{"compound": "TaP4S6Cl5", "space_group": "P-1", "method": "r2SCAN+rVV10", "average electron effective mass [m₀]": 6.90}
{"compound": "LiPdIrF6", "space_group": "P-31c", "method": "DFT (r2SCAN)", "average electron effective mass [m₀]": 45.00}
{"compound": "ScAuBa2O4", "space_group": "P4/mmm", "method": "DFT (r2SCAN)", "average electron effective mass [m₀]": 1.10}
{"compound": "PdTlNaF6", "space_group": "P42nm", "method": "DFT (r2SCAN)", "average electron effective mass [m₀]": 0.80}
{"compound": "PdZn2O4", "space_group": "Imma", "method": "DFT (r2SCAN)", "average electron effective mass [m₀]": 0.49}
{"compound": "LaZr9O20", "space_group": "P1", "method": "DFT (r2SCAN)", "average electron effective mass [m₀]": 11.00}
{"compound": "RhYLa2O6", "space_group": "P21/c", "method": "DFT (r2SCAN)", "average electron effective mass [m₀]": 1.20}
{"compound": "Bi2PoSe2", "space_group": "R3m", "method": "r2SCAN+rVV10", "average electron effective mass [m₀]": 0.18}
{"compound": "MnONH", "space_group": "R3m", "method": "r2SCAN+rVV10", "average electron effective mass [m₀]": 1.90}
{"compound": "Cr2AlScO6", "space_group": "R3", "method": "r2SCAN+U", "average electron effective mass [m₀]": 2.50}
{"compound": "ScMnN2", "space_group": "C2/m", "method": "DFT (r2SCAN)", "average electron effective mass [m₀]": 0.78}
{"compound": "SrSnP2O8", "space_group": "P-3", "method": "DFT (r2SCAN)", "average electron effective mass [m₀]": 0.64}